First-principles data

Ag8As in I4/mmm by r2SCAN -> density of states within about 0.4 eV of the Fermi energy 0.288 states/eV per atom